Simulation summary

O7TaY3 [#63]; SevenNet-0 (machine-learned potential); energy relative to the C2221 phase: 4.64 meV/atom
GaS (gallium(II) sulfide), atomically thin sheet; PBE0@PBE; calculated Eg^dir: 4.596 eV
Si4TiW2Zr [#6], +1.5% (001) biaxial strain; WC; density of states N(E) averaged over approximately EF ± 0.2 eV: 0.671 states/eV per atom
NbO5Ta [#10], -2.4% (001) biaxial strain; GGA-PBEsol; E(ε) − E(0): 4.792 meV/atom; average in-plane stress (tensile positive): -1.597 GPa
Cu12Sn3Sb [Pmm2], +1.5% biaxial strain in the (001) plane, other dimensions held; r²SCAN (remark: doubtful); E(ε) − E(0): 4.757 meV/atom
C2MoN3Ti4 [#160]; LDA; formation enthalpy: -1.63 eV/atom
PbSe (lead selenide), atomically thin sheet, in-plane strain: +1%, biaxial; MACE-MPA-0 (machine-learned potential) (remark: without LO-TO splitting); highest Γ-point phonon frequency: 164 cm⁻¹
C15 erbium dialuminide; PBE+U (remark: doubtful); volume per atom: 20.0 Å3/atom
NiSi4Ti [#166]; GGA-PBE; formation enthalpy: -0.33 eV/atom
willemite-II silicon nitride [#220], under uniaxial strain of +2.4% in the [001] direction, other dimensions fixed; GGA-PBEsol; calculated band gap: 3.72 eV; vs observed: unstrained Si3N4 (amorphous): band gap 5.0 eV (stoichiometric)
CuAlSi2N4 [I-4]; PET-OMAD-S+D3(BJ) (machine-learned potential) (remark: without LO-TO splitting); highest Γ-point phonon frequency: 885 cm⁻¹
AlAu2GaS4 [#82], pressure: 6 GPa; GLLB-SC; calculated band gap: 1.50 eV
PbTe4Zn3 [#186]; GGA-PBEsol; conduction-band effective mass: 0.15 m_0
CdGa4O8Zn [#216]; HSE06@PBE; calculated band gap: 3.60 eV
HfSiO4 (hafnium silicate) [#4], -1% (001) biaxial strain; GGA-PBEsol; longest Hf–X distance (X = first-shell neighbor): 1.947 angstrom; (001) out-of-plane strain: -0.016 %
Ag4CdGaLa2 [#166]; LDA; mass density: 8.782 g/cm^3; unit-cell edge length a: 4.975 angstrom; c lattice constant: 23.60 angstrom; average distance from the Cd site to its 14 nearest neighbors: 3.232 angstrom